Calculated properties

(0001) face of bare ruthenium, ordered monolayer of the carboxylic acid C7H6O2 (R-COOH → RCOO* + ½ H2, R = phenyl), 4.54 molecules per nm², 2 per cell by BEEF-vdW on rev-vdW-DF2 geometries (remark: this kind of calculation missed its lab check; such changes were mostly too negative) => change in work function on coating -1.66 eV
the gas-phase dissociative ionization e⁻ + MoOCl(NEtMe) → MoCl(NEtMe) + O⁺ + 2 e⁻ by ωB97M-V//ωB97X-D3(BJ) (remark: not checked against measurements; a ground state's spin is unsure) => thermochemical threshold energy at 0 K 20.24 eV
a-Al2O3 with an OH site density of 7.2 sites/nm², reaction O-H* + InMe3 → O-InMe2* + CH4 (InMe3 = trimethylindium), 1.11 nm² cell by ωB97M-V//r2SCAN+rVV10 (remark: r2SCAN+rVV10 missed its lab check on barriers; includes a surface proton's move; one patch of a glass that a learned potential made; the slab has a lower form) => activation barrier (from the adsorbed state) 0.58 eV
near-interface oxygen vacancy in the Al2O3/As-terminated In0.5Ga0.5As(001) stack, 5.2 Å into the amorphous Al2O3 from interface 1, the upper As-terminated (001) face of In0.5Ga0.5As against Al2O3, total charge +1, reaction: H in the O vacancy → the vacancy + H on a nearby anion by HSE06 + transition-state theory with a kT/h prefactor (remark: one path at one site in one model; not checked against measurements) => log10 of the zero-point-corrected forward rate per second (at 125 °C) -26.2, log10 of the zero-point-corrected forward rate per second (at 400 °C) -10.0
amorphous Pt2Al3, melt-quenched by DFT-PBEsol (remark: a learned potential made the glass) => density of states at the Fermi level 0.30 states/(eV atom), energy above the P-3m1 crystal 0.207 eV/atom
silicon (space group Fd-3m) substitutionally doped with antimony to 2.3×10²⁰ atoms/cm³ (0.463 atomic percent), periodic array of neutral dopants, at the undoped r2SCAN lattice, no spin-orbit coupling by TASK on r2SCAN geometries (remark: not checked against measurements) => dopant scattering potential for electrons (rms matrix element times cell volume, between states 0.39 Å⁻¹ apart and 0.00 eV from the band edge) 28 eV Å³
CHCCHCHCHC adsorbed at the (011) face of IrSi with Si termination (axis convention b < a < c) by r2SCAN+rVV10//rev-vdW-DF2 (remark: the same calculation in rev-vdW-DF2 missed its lab check) => formation energy (against CH4(g) and H2(g)) 8.36 eV
La7Ni16 (I-42m), r2SCAN structure by LAK + Boltzmann transport with a constant mean free path (remark: the same calculation in r2SCAN missed its lab check) => apparent carrier density from the size of the mean Hall coefficient at 295 K 1.32 ×10²² cm⁻³, Hall mobility at 295 K per nm of mean free path 1.44 cm²/(V s)
the aqueous cleavage of the Hf-O bond of Hf(OH)3-OTi(OH)3 (a cluster model of doped or mixed HfO2) by HF2⁻, 3 further explicit waters, etchant at 1 mol/L, a path on which the metal first binds the new group by LC-ωPBE-D3(BJ)/SMD//B3LYP-D4 (remark: this method missed its lab check; another path, with a much lower barrier, may be taken instead; the metal has fewer neighbors than in many solids, so may react far more easily than its film; the metal may hold too few waters; ωB97M-V's barriers on metals are below measured ones; forms with a further bridge, which can be much lower, were left out) => Gibbs energy barrier at 25 °C (largest rise from the reactants or any minimum reached first) 69.5 kJ/mol, log10 of the Eyring rate per bond in s⁻¹ (25 °C, 1 mol/L of etchant) 0.6
gaseous N,N'-diisopropylacetamidine (HiPr-amd), C atom (bonded to 3 H and C; C-C 1.52 Å; one of 2 alike), isolated molecule by r2SCAN on r2SCAN+rVV10 geometries => Bader charge of C (ground state) 0.17 e, Bader charge of C (with the core hole, counting its charge) -1.09 e, range of the initial-state C 1s shifts over the like atoms (highest less lowest) 0.12 eV
rearranged fluorinated wurtzite ZnO(10-10) with surface F, after HF adsorption to a coverage of 4.5 nm⁻², removal of one surface atom as H2O(g), 1.34 nm² cell by r2SCAN+rVV10 (remark: not checked against measurements; a rebuilt layer, which a real surface needn't reach; an upper bound) => removal energy (at the easiest site found, with any ligands taken from the surface) 1.54 eV
SiO2 (amorphous, 4.1 surface OH per nm²), C atom (in a molecule with no bond to the surface; bonded to 2 H, N and C) of intact adsorbed BuNH2, coverage 0.69 per nm² by r2SCAN+rVV10 (remark: one small patch, and a learned potential made the glass; the surface is metastable, as it has a lower form) => shortest bond length C-H 1.09 Å, longest bond length C-H 1.10 Å, bond length C-N 1.48 Å, bond length C-C 1.52 Å, height above the adsorbate-free surface's top heavy atom 0.6 Å
gas-phase dissociation of the weakly bound complex CHCl3⁻ into CCl3 and H⁻ by ωB97M-V//ωB97X-D3(BJ) (remark: not checked against measurements) => dissociation energy at 0 K 4.16 eV
polar orthorhombic (Pca21) ZrO2 with Ge on 6.25% of the cation sites, with the dopants filling adjacent cation planes in turn, normal to the polar phase's c axis, stress-free, Zr30Ge2O64 cell, uniform polarization reversal with the polar and spacer layers swapping roles by DFT-PBEsol (remark: the same calculation in r2SCAN+rVV10 missed its lab check; real films switch at far lower fields) => intrinsic coercive field from the path's steepest slope (forward) 5.1 MV/cm, intrinsic coercive field from the path's steepest slope (backward) 7.7 MV/cm
the reaction NiCl2* + SiH3* → NiCl* + SiH3Cl* on Ni/Si-terminated NiSi(111) by optB88-vdW//rev-vdW-DF2 (remark: the same calculation in rev-vdW-DF2 missed its lab check; a lower minimum lies just before the saddle; further bonds break past the saddle; the top lies below the separated reactants or products) => activation barrier from the separately adsorbed reactants 0.41 eV
the aqueous cleavage of the Si-Si bond of SiH2(OH)-Si(SiH3)3 (a cluster model of silicon) by HF2⁻, 3 further explicit waters, etchant at 1 mol/L, associative path by PBE0-D3(BJ)/SMD//B3LYP-D4 (remark: this method missed its lab check) => Gibbs energy of the reactant complex relative to the separated reactants (25 °C) 16.5 kJ/mol, Gibbs energy of the first transition state relative to the separated reactants (Si-F forms and 2 H transfers, 25 °C) 50.7 kJ/mol, Gibbs energy of the first intermediate relative to the separated reactants (adduct, 25 °C) 33.4 kJ/mol, Gibbs energy of the second transition state relative to the separated reactants (Si-Si breaks, 25 °C) 36.1 kJ/mol, Gibbs energy of the second intermediate relative to the separated reactants (with the bond broken and a new group on the center, 25 °C) 18.2 kJ/mol, Gibbs energy of the third transition state relative to the separated reactants (H transfer, 25 °C) 31.2 kJ/mol
Ge dangling bond (Ge_3≡Ge•) with added Cl near the HfO2/Ge(001) interface, 0.6 Å into the Ge from interface 2, the lower (001) face of Ge against HfO2 by hybrid DFT (HSE06) (remark: one site in one model; the site was built around H, so may be tight; a lower structure may be missing; the passivant also bonds to other atoms; includes a wider rearrangement of the stack; not checked against measurements) => binding energy (positive if bound) relative to a free Cl atom (charge 0 before and after) 3.57 eV, binding energy (positive if bound) relative to a free Cl atom (Fermi level at the VBM of Ge) 3.53 eV, binding energy (positive if bound) relative to a free Cl atom (Fermi level at mid-gap of Ge) 3.20 eV, binding energy (positive if bound) relative to a free Cl atom (Fermi level at the CBM of Ge) 2.86 eV
gaseous WOI2 by ωB97M-V//PBE0-D3(BJ) => ground-state spin multiplicity 3
aqueous cleavage of the Si-H bond of Si(SiH3)(NH2)(OH)-H (a cluster model of silicon with nitrogen) by HF, 3 further explicit waters, etchant at 1 mol/L, associative path by ωB97M-V/C-PCM//B3LYP-D4 (remark: this method missed its lab check; the change with temperature is unreliable; probably overstates the barrier, as another protonated group would leave first) => log10 of the Eyring rate per bond in s⁻¹ (80 °C, 1 mol/L of etchant) -3.0
a free-standing (001) film of 6 cation layers cut from brookite (Pbca) TiO2, indexed on a 9.2 × 5.4 × 5.1 Å cell, with 7 H2O taken up on each face per 50 Å² cell by LDA on r2SCAN+rVV10 geometries (remark: the same calculation in r2SCAN+rVV10 missed its lab check) => surface energy (mean of both faces, relative to the crystal and free H2O at 0 K) -1.59 J/m2, energy change from the bare film (per H2O taken up, negative if favorable) -1.297 eV
monoclinic HfO2 (P21/c, no. 14), interstitial Ag atom, net spin 1 μB at charge 0 and 0 μB at charge -1 by hybrid DFT (HSE06) (remark: one charge is never the lowest (negative U)) => mass-weighted displacement ΔQ between the charge states (0/-1) 5.66 amu^½ Å, largest displacement of an atom between the charge states (0/-1) 0.61 Å
the gas-phase dissociative ionization e⁻ + AlMe2(OSiH3) → AlMe2⁺ + SiH3O + 2 e⁻ by PBE0-D3(BJ)//ωB97X-D3(BJ) (remark: not checked against measurements) => thermochemical threshold energy at 0 K 11.83 eV
the aqueous equilibrium [Cu(NH2OH)(H2O)3]⁺ ⇌ [Cu(NH2OH)(OH)] + 2 H2O + H⁺, ligand, in any protonation state: hydroxylamine by ωB97M-V/SMD//B3LYP-D4 with 12 explicit outer waters (remark: this method missed its lab check; the method's mean absolute error on like measurements is 1.6 log units) => pKa at 25 °C 9.2, standard Gibbs energy of reaction at 25 °C 52.4 kJ/mol
Ge(111) with one Cl on each top Ge atom, etch step Cl2(g) → Cl (near the surface, with no covalent bond to it) + Cl (on its neighbour Ge), with the surface's Ge-Ge parted (the first reaction of Cl2 near the Ge-Ge back bond of (*Ge)3GeCl), 1.25 nm² cell by rev-vdW-DF2//r2SCAN+rVV10 (remark: not checked against measurements) => adsorption energy before reaction (negative if bound) -0.14 eV